Relaxed structures from a DFT study of these cases:
- a 2-atom Ta cluster on α-cristobalite SiO2(101) with 2.4 OSiMe3 and 2.4 OH per nm²
- a single Ta adatom on α-cristobalite SiO2(101) with 2.4 OSiMe3 and 2.4 OH per nm²
- a 3-atom Ta cluster on α-cristobalite SiO2(101) with 2.4 OSiMe3 and 2.4 OH per nm²
- a 4-atom Ta cluster on α-cristobalite SiO2(101) with 2.4 OSiMe3 and 2.4 OH per nm²
- a 5-atom Ta cluster on α-cristobalite SiO2(101) with 2.4 OSiMe3 and 2.4 OH per nm²
- a 6-atom Ta cluster on α-cristobalite SiO2(101) with 2.4 OSiMe3 and 2.4 OH per nm²

They can include metastable forms and reference structures, such as a clean host or a free molecule. Learned potentials proposed many of the starting structures, and made any amorphous part.

A slab (C12H48O64Si36Ta, net moment 3 μB), relaxed in rev-vdW-DF2 with the first 40 atoms held:
161
Lattice="12.8567 0 0 -2.0524 12.6918 0 0 0 30.6" pbc="T T F"
H 7.08 2.814 2
H 3.353 5.987 2
H -0.375 9.16 2
H 8.755 12.333 2
H 1.73 0.184 2.474
H 10.859 3.357 2.474
H 7.132 6.53 2.474
H 3.405 9.703 2.474
O 5.86 1.102 3.332
O 2.133 4.275 3.332
O 11.262 7.448 3.332
O 7.535 10.621 3.332
Si 6.589 2.542 3.355
Si 2.862 5.715 3.355
Si -0.866 8.888 3.355
Si 8.264 12.061 3.355
Si 2.254 0.294 3.843
O 9.266 0.518 3.774
Si 11.383 3.467 3.843
O 5.539 3.691 3.774
Si 7.656 6.64 3.843
O 1.812 6.864 3.774
Si 3.929 9.813 3.843
O 10.942 10.037 3.774
O 0 2.816 3.898
O 9.129 5.989 3.898
O 5.402 9.162 3.898
O 1.675 12.335 3.898
Si 5.232 0.017 4.345
O 2.383 1.84 4.29
Si 1.505 3.19 4.345
O 11.512 5.013 4.29
Si 10.634 6.363 4.345
O 7.785 8.186 4.29
Si 6.907 9.536 4.345
O 4.058 11.358 4.29
O 7.806 2.577 4.414
O 4.078 5.75 4.414
O 0.351 8.923 4.414
O 9.48 12.096 4.414
Si 9.106 1.718 4.856
O 10.42 2.672 4.894
Si 5.379 4.889 4.865
O 6.689 5.847 4.892
Si 1.649 8.065 4.854
O 2.963 9.017 4.891
Si 10.78 11.228 4.865
O -0.773 12.198 4.895
O 10.677 7.013 5.837
O 6.955 10.172 5.85
O 5.252 0.637 5.853
O 1.504 3.812 5.864
O 8.898 1.107 6.343
O 1.409 7.451 6.332
O 10.589 10.58 6.345
O 5.181 4.28 6.357
O 9.62 5.09 7.267
Si 10.235 6.595 7.343
O 5.834 8.264 7.251
Si 6.482 9.751 7.348
O 2.048 11.465 7.313
Si 4.792 0.242 7.366
O 0.451 1.964 7.401
Si 1.113 3.457 7.402
O 3.638 6.858 7.646
O 11.094 0.544 7.761
Si 9.588 1.166 7.809
O 7.396 3.743 7.755
Si 5.889 4.343 7.823
Si 2.164 7.528 7.767
O -0.097 9.995 7.846
Si -1.599 10.602 7.828
O 3.706 1.318 7.914
O 9.09 7.606 7.895
O 5.36 10.788 7.901
O -0.001 4.469 8.025
Si 12.587 0.84 8.298
Si 8.89 4.076 8.312
O 11.509 6.694 8.342
Si 5.096 7.23 8.27
O 2.329 9.056 8.3
O -1.474 12.159 8.329
O 6.078 0.3 8.359
O 9.735 2.685 8.369
O 2.406 3.535 8.374
O 5.986 5.874 8.379
O 7.722 9.8 8.395
Si 1.402 10.402 8.371
O 8.697 0.277 8.815
O 1.281 6.68 8.821
O 10.317 9.768 8.848
Si 3.631 2.599 8.916
O 5.013 3.457 8.854
Si -0.1 5.829 8.929
Si 8.954 8.873 8.918
Si 5.272 12.088 8.882
O 8.913 4.654 9.835
O 4.982 7.829 9.783
O 12.595 1.283 9.924
H 4.536 8.685 9.9
O 1.452 10.953 9.895
H 8.455 5.491 10.023
H 12.25 2.155 10.203
H 0.651 11.366 10.321
O 3.377 2.142 10.442
O 8.693 8.328 10.409
O 5.085 11.639 10.422
O -0.309 5.521 10.505
H -0.02 8.656 10.453
H 7.705 2.08 10.821
H 11.16 8.31 10.927
H 5.967 1.735 10.985
H 4.088 5.121 11.249
C -0.656 8.285 11.27
H 2.338 6.977 11.352
Ta -1.691 12.394 11.425
H 9.801 0.069 11.469
C 6.944 1.628 11.476
H 1.024 3.871 11.481
H 6.28 9.784 11.478
H 7.083 5.921 11.686
H 5.424 4.07 11.774
Si -0.08 6.593 11.801
Si 5.313 12.532 11.838
Si 3.272 2.855 11.962
C 4.385 4.361 11.988
Si 8.119 8.16 11.976
H 5.647 8.245 12.088
H -0.552 9.004 12.099
H 8.789 5.723 12.185
C 1.731 6.767 12.245
C 6.456 8.978 12.201
H 0.917 2.305 12.345
C 1.476 3.258 12.274
C 7.887 6.335 12.316
C 7.12 12.484 12.331
H 6.931 2.218 12.406
H 2.151 5.89 12.749
H 7.462 11.507 12.694
H 3.158 11.698 12.732
H 1.837 7.629 12.924
H 9.604 9.955 12.854
H 4.365 4.838 12.982
H 10.731 5.818 12.995
H 9.368 0.531 13.125
H 3.262 0.654 13.08
C 4.194 11.732 13.1
H 1.352 3.781 13.235
C 11.802 5.885 13.23
H 10.281 8.356 13.236
C 9.347 8.925 13.16
H 6.395 9.404 13.213
H 4.861 1.423 13.274
C 3.782 1.611 13.253
H 4.516 10.699 13.294
H 7.556 6.215 13.361
H -0.703 4.875 13.484
H -0.943 6.517 14.125
H 4.202 12.276 14.057
H 3.479 1.973 14.25
H 8.897 8.976 14.165

A slab (C12H48O64Si36Ta2, net moment 2 μB), relaxed in r2SCAN+rVV10 with the first 40 atoms held:
162
Lattice="12.8567 0 0 -2.0524 12.6918 0 0 0 30.6" pbc="T T F"
H 7.08 2.814 2
H 3.353 5.987 2
H -0.375 9.16 2
H 8.755 12.333 2
H 1.73 0.184 2.474
H 10.859 3.357 2.474
H 7.132 6.53 2.474
H 3.405 9.703 2.474
O 5.86 1.102 3.332
O 2.133 4.275 3.332
O 11.262 7.448 3.332
O 7.535 10.621 3.332
Si 6.589 2.542 3.355
Si 2.862 5.715 3.355
Si -0.866 8.888 3.355
Si 8.264 12.061 3.355
Si 2.254 0.294 3.843
O 9.266 0.518 3.774
Si 11.383 3.467 3.843
O 5.539 3.691 3.774
Si 7.656 6.64 3.843
O 1.812 6.864 3.774
Si 3.929 9.813 3.843
O 10.942 10.037 3.774
O 0 2.816 3.898
O 9.129 5.989 3.898
O 5.402 9.162 3.898
O 1.675 12.335 3.898
Si 5.232 0.017 4.345
O 2.383 1.84 4.29
Si 1.505 3.19 4.345
O 11.512 5.013 4.29
Si 10.634 6.363 4.345
O 7.785 8.186 4.29
Si 6.907 9.536 4.345
O 4.058 11.358 4.29
O 7.806 2.577 4.414
O 4.078 5.75 4.414
O 0.351 8.923 4.414
O 9.48 12.096 4.414
Si 9.103 1.723 4.833
Si 5.376 4.892 4.848
Si 1.647 8.066 4.845
O 10.412 2.669 4.866
O 6.681 5.845 4.866
O 2.955 9.017 4.867
Si 10.776 11.235 4.854
O -0.772 12.186 4.866
O 5.28 0.643 5.832
O 1.57 3.798 5.844
O 10.689 6.992 5.836
O 6.917 10.149 5.849
O 8.861 1.133 6.307
O 5.176 4.298 6.335
O 1.429 7.491 6.337
O 10.566 10.64 6.341
O 9.585 5.061 7.185
Si 4.872 0.221 7.328
O 0.529 1.868 7.27
Si 1.146 3.357 7.339
Si 10.237 6.536 7.319
O 5.833 8.249 7.277
O 2.165 11.431 7.291
Si 6.497 9.722 7.352
O 11.107 0.608 7.58
Si 9.61 1.177 7.732
O 7.36 3.77 7.746
O 3.601 6.94 7.733
O -0.115 10.144 7.738
Si 5.853 4.339 7.803
Si 2.102 7.524 7.804
Si -1.644 10.677 7.824
O 3.752 1.23 7.897
O 0.026 4.381 7.891
O 9.129 7.558 7.894
O 5.408 10.745 7.976
Si 8.866 4.073 8.249
O 6.153 0.281 8.298
Si 12.546 0.898 8.263
O 9.689 2.685 8.318
O 2.404 3.425 8.35
O 11.497 6.548 8.327
Si 5.085 7.242 8.302
O 7.779 9.754 8.329
Si 1.372 10.434 8.278
O 5.909 5.853 8.379
O 2.179 9.043 8.386
O -1.59 12.182 8.407
O 8.772 0.244 8.73
O 4.988 3.41 8.791
O 1.224 6.604 8.79
O 10.363 9.715 8.8
Si 3.642 2.521 8.872
Si -0.102 5.675 8.852
Si 8.997 8.842 8.877
Si 5.345 12.101 8.864
O 12.407 1.536 9.742
O 8.928 4.704 9.741
H 12.033 2.418 9.836
O 5.065 7.83 9.811
O 1.339 11.15 9.783
H 8.358 5.451 9.95
H 1.398 12.11 9.905
H 4.618 8.662 9.991
O 3.422 1.973 10.365
O -0.3 5.174 10.366
O 8.723 8.34 10.37
O 5.14 11.796 10.424
H 7.679 2.21 10.476
H -0.279 7.965 10.553
H 6.008 1.881 10.941
H 3.274 5.021 10.963
H 10.871 7.872 10.989
H 6.643 6.144 11.054
H 9.925 0.601 11.197
H 6.39 9.917 11.169
C 7.044 1.827 11.279
Ta 0.242 9.966 11.305
H 4.856 4.385 11.428
C -0.982 7.713 11.376
H 0.728 3.203 11.515
Si 7.563 0.092 11.734
C 3.802 4.428 11.716
Si -0.543 5.953 11.823
Si 7.964 8.104 11.835
Si 3.132 2.694 11.854
C 7.295 6.365 11.904
C 9.403 0.131 12.033
H 0.99 1.536 12.032
H 10.125 4.852 12.038
H 8.065 5.596 11.991
H 7.162 2.508 12.127
C 6.568 9.31 12.056
C 1.311 2.57 12.184
H 7.795 11.841 12.19
H 1.796 6.59 12.28
H -0.842 8.358 12.292
H 5.638 8.79 12.294
H 3.739 4.967 12.663
C 11 4.964 12.681
C 1.006 6.077 12.832
H 6.667 6.282 12.796
H 9.611 0.731 12.925
H 11.389 3.962 12.882
H 6.79 9.987 12.881
H 3.529 11.883 12.893
H 3.818 0.679 13.088
H 9.757 9.3 13.07
C 4.027 1.752 13.177
H 5.106 1.89 13.154
H 1.079 2.846 13.216
H 1.383 5.115 13.173
C 9.197 8.368 13.201
C 4.567 12.087 13.173
H 9.919 7.557 13.291
Ta 0.158 10.96 13.269
H 5 11.144 13.509
H 10.691 5.397 13.634
H 0.786 6.693 13.71
H 6.613 0.083 14.021
H 3.665 2.071 14.158
H 8.658 8.436 14.15

A slab (C12H48O64Si36Ta2), relaxed in r2SCAN+rVV10 with the first 40 atoms held:
162
Lattice="12.8567 0 0 -2.0524 12.6918 0 0 0 30.6" pbc="T T F"
H 7.08 2.814 2
H 3.353 5.987 2
H -0.375 9.16 2
H 8.755 12.333 2
H 1.73 0.184 2.474
H 10.859 3.357 2.474
H 7.132 6.53 2.474
H 3.405 9.703 2.474
O 5.86 1.102 3.332
O 2.133 4.275 3.332
O 11.262 7.448 3.332
O 7.535 10.621 3.332
Si 6.589 2.542 3.355
Si 2.862 5.715 3.355
Si -0.866 8.888 3.355
Si 8.264 12.061 3.355
Si 2.254 0.294 3.843
O 9.266 0.518 3.774
Si 11.383 3.467 3.843
O 5.539 3.691 3.774
Si 7.656 6.64 3.843
O 1.812 6.864 3.774
Si 3.929 9.813 3.843
O 10.942 10.037 3.774
O 0 2.816 3.898
O 9.129 5.989 3.898
O 5.402 9.162 3.898
O 1.675 12.335 3.898
Si 5.232 0.017 4.345
O 2.383 1.84 4.29
Si 1.505 3.19 4.345
O 11.512 5.013 4.29
Si 10.634 6.363 4.345
O 7.785 8.186 4.29
Si 6.907 9.536 4.345
O 4.058 11.358 4.29
O 7.806 2.577 4.414
O 4.078 5.75 4.414
O 0.351 8.923 4.414
O 9.48 12.096 4.414
Si 9.103 1.724 4.84
Si 5.376 4.892 4.848
Si 1.649 8.066 4.842
Si 10.779 11.239 4.846
O 10.412 2.669 4.864
O 6.681 5.846 4.864
O 2.952 9.021 4.867
O -0.771 12.189 4.866
O 5.244 0.614 5.844
O 1.565 3.798 5.842
O 10.681 6.993 5.833
O 6.917 10.16 5.845
O 8.878 1.153 6.327
O 5.181 4.301 6.334
O 1.442 7.473 6.326
O 10.581 10.64 6.329
O 9.587 5.057 7.204
O 0.538 1.879 7.301
Si 1.142 3.376 7.342
Si 10.232 6.534 7.313
O 5.794 8.285 7.268
Si 6.479 9.744 7.345
Si 4.854 0.259 7.367
O 2.167 11.46 7.428
O 11.111 0.64 7.622
O 7.359 3.765 7.747
O 3.617 6.905 7.74
Si 9.611 1.202 7.763
Si 5.862 4.362 7.8
Si 2.123 7.5 7.788
O -0.109 10.118 7.76
Si -1.629 10.677 7.808
O 3.762 1.305 7.909
O 0.005 4.394 7.869
O 9.105 7.542 7.883
O 5.405 10.783 7.966
O 6.173 0.344 8.288
Si 12.562 0.903 8.289
Si 8.85 4.09 8.278
O 5.959 5.886 8.344
O 11.494 6.57 8.316
Si 5.096 7.248 8.299
O 7.76 9.751 8.326
Si 1.368 10.395 8.326
O 9.668 2.701 8.377
O 2.393 3.479 8.353
O 2.206 9.019 8.361
O -1.587 12.175 8.404
O 8.78 0.255 8.76
O 4.977 3.481 8.808
Si -0.107 5.687 8.832
O 1.225 6.603 8.773
Si 8.992 8.841 8.838
O 10.347 9.718 8.754
Si 3.634 2.585 8.893
Si 5.336 12.135 8.858
O 12.449 1.492 9.79
O 8.87 4.756 9.759
O 5.081 7.829 9.811
H 12.098 2.376 9.928
H 8.456 5.618 9.872
O 1.166 10.956 9.869
H 4.673 8.682 9.986
O -0.301 5.201 10.349
O 3.412 2.1 10.4
H 7.531 2.21 10.43
O 8.764 8.347 10.35
O 5.084 11.805 10.412
H -0.21 8.106 10.504
H 1.897 11.108 10.495
H 10.913 7.852 10.816
H 5.849 1.89 10.86
H 3.414 5.144 10.975
H 10.131 10.805 11.05
C 6.875 1.844 11.224
H 9.836 0.241 11.308
C -0.952 7.793 11.254
H 6.486 10.163 11.357
H 0.761 3.375 11.479
H 4.955 4.438 11.461
Ta -0.322 10.408 11.49
Si 7.388 0.129 11.733
C 3.902 4.536 11.741
Si -0.455 6.063 11.772
Si 3.149 2.833 11.879
Si 8.623 8.993 11.885
H 1.903 6.745 12.048
H 6.243 8.554 12.038
C 9.841 10.418 12.037
H 0.991 1.737 12.11
H 6.974 2.543 12.06
C 6.846 9.462 12.11
C 9.193 0.209 12.191
C 1.322 2.776 12.195
H 10.214 5.014 12.245
H -0.832 8.412 12.193
H 9.441 11.266 12.593
H 3.855 5.089 12.681
C 1.141 6.288 12.683
H 10.731 10.112 12.669
H 9.374 1.127 12.758
C 11.174 5.084 12.761
H 3.269 12.009 12.808
H 7.449 12.064 12.813
H 11.568 4.07 12.868
H 8.513 6.741 12.909
H 1.542 5.372 13.111
C 9.002 7.688 13.148
H 6.68 9.897 13.098
C 4.325 12.08 13.1
H 3.63 0.821 13.186
C 3.959 1.867 13.239
H 5.047 1.89 13.217
H 1.083 3.122 13.204
H 10.067 7.505 13.272
H 4.671 11.067 13.316
Ta 0.761 10.666 13.398
H 0.948 6.996 13.498
H 11.009 5.485 13.761
H 4.379 12.663 14.021
H 8.613 8.02 14.115
H 3.631 2.27 14.202

A slab (C12H48O64Si36Ta2), relaxed in r2SCAN+rVV10 with the first 40 atoms held:
162
Lattice="12.8567 0 0 -2.0524 12.6918 0 0 0 30.6" pbc="T T F"
H 7.08 2.814 2
H 3.353 5.987 2
H -0.375 9.16 2
H 8.755 12.333 2
H 1.73 0.184 2.474
H 10.859 3.357 2.474
H 7.132 6.53 2.474
H 3.405 9.703 2.474
O 5.86 1.102 3.332
O 2.133 4.275 3.332
O 11.262 7.448 3.332
O 7.535 10.621 3.332
Si 6.589 2.542 3.355
Si 2.862 5.715 3.355
Si -0.866 8.888 3.355
Si 8.264 12.061 3.355
Si 2.254 0.294 3.843
O 9.266 0.518 3.774
Si 11.383 3.467 3.843
O 5.539 3.691 3.774
Si 7.656 6.64 3.843
O 1.812 6.864 3.774
Si 3.929 9.813 3.843
O 10.942 10.037 3.774
O 0 2.816 3.898
O 9.129 5.989 3.898
O 5.402 9.162 3.898
O 1.675 12.335 3.898
Si 5.232 0.017 4.345
O 2.383 1.84 4.29
Si 1.505 3.19 4.345
O 11.512 5.013 4.29
Si 10.634 6.363 4.345
O 7.785 8.186 4.29
Si 6.907 9.536 4.345
O 4.058 11.358 4.29
O 7.806 2.577 4.414
O 4.078 5.75 4.414
O 0.351 8.923 4.414
O 9.48 12.096 4.414
Si 9.105 1.723 4.837
Si 5.376 4.892 4.847
Si 1.649 8.069 4.83
O 10.411 2.672 4.863
O 6.68 5.845 4.864
O 2.953 9.021 4.867
Si 10.779 11.236 4.853
O -0.772 12.189 4.864
O 10.672 7.006 5.825
O 6.93 10.165 5.839
O 5.266 0.603 5.852
O 1.515 3.802 5.853
O 8.903 1.126 6.316
O 5.18 4.288 6.328
O 1.429 7.455 6.298
O 10.605 10.64 6.345
O 9.62 5.051 7.199
O 5.873 8.235 7.236
O 0.56 1.858 7.307
Si 10.264 6.529 7.311
Si 6.511 9.715 7.334
Si 4.865 0.209 7.364
Si 1.159 3.355 7.369
O 2.12 11.435 7.36
O 3.665 6.89 7.616
O 11.135 0.607 7.654
O 7.392 3.752 7.685
Si 2.168 7.466 7.726
Si 9.627 1.165 7.756
Si 5.891 4.328 7.781
O -0.109 10.078 7.816
Si -1.621 10.669 7.834
O 3.775 1.245 7.931
O 9.169 7.543 7.923
O 0.036 4.311 8.043
O 5.408 10.718 7.959
Si 8.876 4.063 8.247
O 11.57 6.542 8.25
Si 5.121 7.217 8.242
O 6.158 0.243 8.323
Si 12.59 0.887 8.307
O 9.688 2.671 8.347
O 2.463 3.454 8.312
O 5.964 5.845 8.346
O 2.245 8.985 8.3
O 7.787 9.743 8.312
Si 1.4 10.353 8.301
O -1.534 12.172 8.416
O 8.775 0.216 8.729
O 1.315 6.54 8.712
O 5.042 3.413 8.792
O 10.342 9.748 8.804
Si 3.678 2.551 8.882
Si -0.058 5.699 8.873
Si 9.002 8.843 8.878
Si 5.355 12.061 8.87
O 8.882 4.695 9.738
O 5.027 7.802 9.749
O 12.502 1.493 9.806
H -0.621 8.28 9.781
H 12.135 2.373 9.929
H 8.452 5.543 9.883
H 4.707 8.697 9.898
O 1.436 10.837 9.891
H 1.147 11.717 10.165
O 3.441 2.079 10.392
O 8.704 8.345 10.363
O 5.18 11.701 10.425
O -0.246 5.478 10.456
H 7.848 2.137 10.609
C -0.769 8.188 10.856
H 6.156 1.78 10.967
H 11.011 8.064 11.002
H 4.072 5.03 11.115
H 2.452 6.616 11.078
H 10.047 0.155 11.159
C 7.174 1.711 11.356
H -0.681 9.217 11.374
H 1.08 3.79 11.473
Si -0.002 6.668 11.634
Ta 1.302 9.338 11.607
H 6.363 9.805 11.57
H 5.408 4.054 11.721
Si 5.59 12.642 11.76
Si 3.311 2.782 11.904
C 4.363 4.323 11.896
H 7.314 5.958 11.881
C 1.835 6.839 11.948
H 5.789 8.207 12.044
Si 8.256 8.233 11.961
C 7.429 12.553 12.047
H 9.067 5.857 12.088
H 0.953 2.177 12.182
H 7.241 2.345 12.244
C 1.513 3.115 12.213
C 6.563 8.954 12.223
H 7.753 11.555 12.342
C 8.176 6.418 12.373
H 2.262 7.772 12.479
H 9.734 10.13 12.567
H 2.08 6.109 12.728
H 9.76 0.545 12.854
H 4.307 4.847 12.853
H 3.516 0.571 12.978
C 9.51 9.148 12.993
H 3.588 11.845 12.972
H 10.907 6.167 13.087
H 10.461 8.625 13.109
H 5.017 1.482 13.158
C 3.931 1.571 13.162
H 1.37 3.559 13.202
C -0.867 6.071 13.161
C 4.652 11.967 13.206
H -0.638 5.014 13.319
H 6.468 9.295 13.256
H 8.031 6.286 13.45
Ta 0.913 10.336 13.539
H 5.025 10.984 13.493
H -0.533 6.638 14.031
H 9.107 9.312 13.997
H 4.738 12.628 14.073
H 3.622 1.875 14.165

A slab (C12H48O64Si36Ta2), relaxed in r2SCAN+rVV10 with the first 40 atoms held:
162
Lattice="12.8567 0 0 -2.0524 12.6918 0 0 0 30.6" pbc="T T F"
H 7.08 2.814 2
H 3.353 5.987 2
H -0.375 9.16 2
H 8.755 12.333 2
H 1.73 0.184 2.474
H 10.859 3.357 2.474
H 7.132 6.53 2.474
H 3.405 9.703 2.474
O 5.86 1.102 3.332
O 2.133 4.275 3.332
O 11.262 7.448 3.332
O 7.535 10.621 3.332
Si 6.589 2.542 3.355
Si 2.862 5.715 3.355
Si -0.866 8.888 3.355
Si 8.264 12.061 3.355
Si 2.254 0.294 3.843
O 9.266 0.518 3.774
Si 11.383 3.467 3.843
O 5.539 3.691 3.774
Si 7.656 6.64 3.843
O 1.812 6.864 3.774
Si 3.929 9.813 3.843
O 10.942 10.037 3.774
O 0 2.816 3.898
O 9.129 5.989 3.898
O 5.402 9.162 3.898
O 1.675 12.335 3.898
Si 5.232 0.017 4.345
O 2.383 1.84 4.29
Si 1.505 3.19 4.345
O 11.512 5.013 4.29
Si 10.634 6.363 4.345
O 7.785 8.186 4.29
Si 6.907 9.536 4.345
O 4.058 11.358 4.29
O 7.806 2.577 4.414
O 4.078 5.75 4.414
O 0.351 8.923 4.414
O 9.48 12.096 4.414
Si 9.11 1.716 4.838
Si 5.376 4.894 4.846
Si 1.647 8.07 4.842
Si 10.773 11.24 4.832
O 10.403 2.683 4.86
O 6.68 5.848 4.865
O 2.955 9.02 4.867
O -0.77 12.182 4.868
O 5.288 0.639 5.833
O 10.733 7.048 5.804
O 6.928 10.179 5.842
O 1.492 3.691 5.89
O 8.97 1.052 6.293
O 5.162 4.338 6.346
O 1.437 7.511 6.34
O 10.528 10.596 6.292
O 9.448 5.316 7.207
Si 4.809 0.367 7.344
Si 10.217 6.724 7.293
Si 1.104 3.444 7.449
O 5.756 8.46 7.375
Si 6.491 9.898 7.372
O 2.039 11.609 7.399
Si 9.689 1.289 7.728
O -0.133 10.063 7.669
Si -1.614 10.728 7.717
O 11.146 0.64 7.821
O 3.76 1.502 7.788
O 0.505 2.004 7.777
O 7.337 3.856 7.754
Si 5.852 4.466 7.802
O 3.594 7.016 7.763
Si 2.106 7.633 7.801
O 9.17 7.855 7.757
O 0.032 4.595 7.864
O 5.462 11.011 7.946
O 9.744 2.875 8.012
Si 8.855 4.186 8.193
O 5.954 6.006 8.306
O 11.448 6.72 8.339
Si 5.068 7.356 8.328
O 2.215 9.169 8.332
Si 1.293 10.499 8.29
O -1.458 12.238 8.254
O 6.057 0.423 8.363
O 2.423 3.679 8.376
O 7.753 9.929 8.383
O 8.687 0.59 8.787
Si 12.475 0.999 8.775
Si 3.639 2.722 8.843
Si -0.127 5.868 8.836
O 1.19 6.807 8.832
O 10.361 9.939 8.847
O 4.985 3.619 8.858
Si 9.006 9.027 8.854
Si 5.335 12.34 8.864
H 11.914 3.218 9.682
O 8.961 4.651 9.749
O 11.69 2.28 9.77
O 0.993 11.071 9.806
O 5.019 7.855 9.875
H 8.393 5.371 10.042
H 4.567 8.682 10.062
H 1.461 11.855 10.118
O 3.446 2.107 10.32
O 8.801 8.393 10.307
H 7.392 2.514 10.435
O -0.336 5.356 10.353
Ta -1.546 11.884 10.445
O 5.19 12.023 10.447
H 0.02 8.347 10.755
H 11.119 8.171 10.871
H 6.34 9.896 10.916
H 5.847 1.939 11.05
H 6.672 6.34 10.991
H 9.733 1.65 11.21
H 0.804 3.293 11.229
H 3.467 5.088 11.19
C 6.906 2.039 11.29
H 8.093 12.572 11.296
Ta 12.25 0.988 11.42
C -0.798 7.991 11.39
Si 7.689 0.392 11.658
C 9.556 0.71 11.743
H 1.264 1.476 11.739
H 4.962 4.315 11.714
Si 3.129 2.712 11.832
Si -0.492 6.195 11.791
Si 8.023 8.284 11.771
C 3.894 4.404 11.928
C 7.252 6.586 11.883
C 6.767 9.641 11.883
C 1.261 2.631 11.967
H 7.007 2.721 12.14
H 10.086 5.297 12.131
H 7.992 5.803 12.07
H 1.909 6.593 12.236
H -0.79 8.598 12.299
H 7.255 10.538 12.272
H 5.947 9.38 12.557
C 11.02 5.28 12.694
H 6.55 6.558 12.721
H 9.827 0.825 12.8
H 11.323 4.23 12.776
C 1.079 6.142 12.783
H 3.472 0.544 12.944
H 3.781 4.859 12.914
H 0.907 2.857 12.976
H 9.749 9.493 13.029
C 3.814 1.567 13.122
H 1.371 5.135 13.075
H 4.902 1.574 13.164
H 9.98 7.745 13.23
C 9.236 8.534 13.154
H 4.004 12.03 13.189
C 5.034 12.383 13.272
H 5.648 11.551 13.615
H 10.837 5.656 13.702
H 0.932 6.726 13.697
H 7.109 0.463 14.046
H 3.441 1.863 14.107
H 8.689 8.572 14.102

A slab (C12H48O64Si36Ta2, net moment 2 μB), relaxed in r2SCAN+rVV10 with the first 40 atoms held:
162
Lattice="12.8567 0 0 -2.0524 12.6918 0 0 0 30.6" pbc="T T F"
H 7.08 2.814 2
H 3.353 5.987 2
H -0.375 9.16 2
H 8.755 12.333 2
H 1.73 0.184 2.474
H 10.859 3.357 2.474
H 7.132 6.53 2.474
H 3.405 9.703 2.474
O 5.86 1.102 3.332
O 2.133 4.275 3.332
O 11.262 7.448 3.332
O 7.535 10.621 3.332
Si 6.589 2.542 3.355
Si 2.862 5.715 3.355
Si -0.866 8.888 3.355
Si 8.264 12.061 3.355
Si 2.254 0.294 3.843
O 9.266 0.518 3.774
Si 11.383 3.467 3.843
O 5.539 3.691 3.774
Si 7.656 6.64 3.843
O 1.812 6.864 3.774
Si 3.929 9.813 3.843
O 10.942 10.037 3.774
O 0 2.816 3.898
O 9.129 5.989 3.898
O 5.402 9.162 3.898
O 1.675 12.335 3.898
Si 5.232 0.017 4.345
O 2.383 1.84 4.29
Si 1.505 3.19 4.345
O 11.512 5.013 4.29
Si 10.634 6.363 4.345
O 7.785 8.186 4.29
Si 6.907 9.536 4.345
O 4.058 11.358 4.29
O 7.806 2.577 4.414
O 4.078 5.75 4.414
O 0.351 8.923 4.414
O 9.48 12.096 4.414
Si 9.107 1.723 4.846
Si 5.376 4.895 4.841
Si 1.645 8.067 4.841
O 10.414 2.672 4.864
O 6.683 5.845 4.865
O 2.956 9.013 4.867
Si 10.777 11.231 4.851
O -0.779 12.195 4.871
O 5.25 0.622 5.846
O 10.696 6.997 5.829
O 6.935 10.189 5.826
O 1.541 3.788 5.855
O 8.937 1.155 6.345
O 5.17 4.309 6.326
O 1.397 7.472 6.316
O 10.581 10.597 6.327
O 5.874 8.242 7.186
O 9.748 5.029 7.27
Si 10.314 6.54 7.326
Si 6.503 9.723 7.31
O 2.1 11.443 7.321
Si 4.842 0.209 7.359
O 0.599 1.923 7.444
Si 1.207 3.426 7.391
O 7.427 3.872 7.627
O 3.635 6.918 7.561
Si 2.156 7.538 7.739
O 11.14 0.711 7.762
Si 9.601 1.204 7.816
Si 5.907 4.38 7.762
O -0.102 10.041 7.777
Si -1.612 10.595 7.802
O 3.778 1.272 7.947
O 9.15 7.51 7.892
O 5.403 10.718 7.942
O 0.096 4.431 7.988
Si 5.082 7.253 8.197
O 6.161 0.259 8.292
Si 12.631 0.871 8.324
O 2.513 3.517 8.333
Si 8.878 4.119 8.293
O 11.598 6.653 8.293
O 2.275 9.048 8.298
O 7.792 9.747 8.277
Si 1.381 10.407 8.346
O 5.926 5.888 8.352
O -1.562 12.122 8.355
O 9.596 2.684 8.46
O 8.775 0.191 8.747
O 5.113 3.413 8.766
O 1.332 6.644 8.791
Si 8.981 8.814 8.835
O 10.344 9.694 8.799
Si 3.731 2.587 8.881
Si -0.029 5.78 8.882
Si 5.335 12.058 8.852
O 4.946 7.903 9.673
O 8.801 4.8 9.765
H 8.473 5.704 9.826
H 4.462 8.731 9.757
O 1.372 10.979 9.844
O -0.206 1.292 9.931
H 0.148 2.133 10.251
O 8.613 8.278 10.307
H 0.549 11.305 10.305
O 3.519 2.208 10.426
O -0.261 5.402 10.422
O 5.127 11.668 10.394
H 7.866 1.917 10.641
H 6.101 1.975 10.664
H 3.724 5.338 10.702
H -0.331 8.489 10.687
H 10.883 7.9 10.929
C 6.98 1.703 11.247
H 5.241 4.606 11.23
Ta 10.674 12.12 11.234
H 1.005 3.78 11.347
C -0.991 7.971 11.39
C 4.195 4.768 11.507
H 5.953 9.656 11.475
H 8.654 11.029 11.451
H 2.072 7.051 11.663
Si 3.36 3.129 11.808
Si -0.28 6.314 11.825
Si 4.96 12.606 11.77
H 5.877 7.945 11.905
Si 8.216 8.695 11.867
H 2.544 12.161 11.98
H 7.035 2.367 12.113
C 1.534 3.214 12.117
C 6.391 8.885 12.108
H 10.191 10.158 12.061
H 1.142 2.181 12.151
C 9.086 10.318 12.179
H -1.058 8.618 12.269
H 9.407 0.073 12.409
H 4.178 5.392 12.402
C 1.435 6.66 12.461
H 10.584 5.097 12.612
C 3.428 11.951 12.589
H 8.463 6.379 12.66
H 3.511 10.863 12.673
Ta -0.499 12.188 12.658
H 1.933 5.803 12.906
C 6.435 12.418 12.888
C 11.573 5.307 13.022
C 8.796 7.36 13.011
H 1.296 3.664 13.082
H 9.877 7.33 13.12
H 5.199 2.187 13.224
H 12.059 4.347 13.206
H 1.36 7.44 13.225
H 6.207 9.151 13.153
H 8.93 10.703 13.187
H 6.588 11.397 13.236
C 4.121 2.311 13.292
H 3.675 1.33 13.488
H 3.272 12.356 13.589
H 8.332 0.354 13.77
H 11.446 5.806 13.985
H 8.361 7.515 14.002
H 3.909 2.941 14.162
